r2SCAN meta-GGA gives orthorhombic MgZr2O5 [Cmcm] a mean linear thermal expansion at 300 K in the full quasi-harmonic approximation by r2SCAN of 6.1 10⁻⁶/K, a share of the positive part of the expansion at 300 K that modes with a negative Grüneisen parameter cancel, by r2SCAN of 6 %, a lowest thermal expansion in any direction at 300 K by r2SCAN of 4.4 10⁻⁶/K and a highest thermal expansion in any direction at 300 K by r2SCAN of 8.5 10⁻⁶/K.

r2SCAN meta-GGA predicts that ZrTi2Ga4 [I4/mmm] has a mean linear thermal expansion at 300 K in the full quasi-harmonic approximation by r2SCAN of 11.8 10⁻⁶/K and a share of the positive part of the expansion at 300 K that modes with a negative Grüneisen parameter cancel, by r2SCAN of 0.00 %.

r2SCAN meta-GGA gives orthorhombic Ta4Mo3Rh [Pmmm] a mean linear thermal expansion at 300 K in the full quasi-harmonic approximation by r2SCAN of 5.8 10⁻⁶/K and a share of the positive part of the expansion at 300 K that modes with a negative Grüneisen parameter cancel, by r2SCAN of 0.00 %.

r2SCAN meta-GGA predicts that tetragonal SrPtSi3 [I4mm] has a mean linear thermal expansion at 300 K in the full quasi-harmonic approximation by r2SCAN of 11.9 10⁻⁶/K, a share of the positive part of the expansion at 300 K that modes with a negative Grüneisen parameter cancel, by r2SCAN of 0.00 %, a lowest thermal expansion in any direction at 300 K by r2SCAN of 8.2 10⁻⁶/K and a highest thermal expansion in any direction at 300 K by r2SCAN of 12.8 10⁻⁶/K.